First-principles data

HSE gives Au substituting for Ga in GaN (charge +1, spin 3/2, about C3v symmetry, nucleus: Ga with 4 N at 1.94 to 1.95 Å, 5.52 Å from the atom with the most spin, mean of 3 alike) a ⁶⁹Ga quadrupolar coupling constant C_Q of 2.08 MHz, an asymmetry parameter of the electric-field-gradient (EFG) tensor of 0.78, a spin density integrated over the atom's Voronoi cell of -0.001 electrons and a p contribution to the site's PAW-sphere spin magnetisation of -0.001 electrons. HSE gives interstitial C in monoclinic Ga2O3 (charge +1, spin 1/2, about C1 symmetry, nucleus: Ga with 6 O at 1.92 to 2.07 Å, 2.68 Å from the atom with the most spin) (remark: this charge is never the stable one) a ⁶⁹Ga quadrupolar coupling constant C_Q of -13.6 MHz, an asymmetry parameter of the electric-field-gradient (EFG) tensor of 0.65, a spin density integrated over the atom's Voronoi cell of 0.013 electrons, a s contribution to the site's PAW-sphere spin magnetisation of 0.010 electrons, a p contribution to the site's PAW-sphere spin magnetisation of 0.007 electrons and a d-projected spin magnetization within the atom's PAW sphere of 0.002 electrons.